Crystal; System; Functional; Remark; Areal density of contacts from the film's N to the electrode's Ti [per nm²]; Shortest length of contacts from the film's N to the electrode's Ti [Å]; Mean length of contacts from the film's N to the electrode's Ti [Å]; Areal density of contacts from the film's Al to the electrode's Ti [per nm²]; Shortest length of contacts from the film's Al to the electrode's Ti [Å]; Mean length of contacts from the film's Al to the electrode's Ti [Å]
wurtzite Al0.67Sc0.33N(0001) film sandwiched between Ti-terminated TiN(111) electrodes under short-circuit conditions; 8 cation planes thick, ordered alloy with zigzag chains of the rarer cation, rock-salt TiN strained to fit the film, single domain, with 1/3 F added for each outermost cation at its top interface, polarized toward the top interface, at the interface that the polarization points away from; r2SCAN+rVV10; "not checked against measurements; the electrode is strained by up to 5.6%"; 25.3; 2.23; 2.31; 14.5; 2.63; 2.86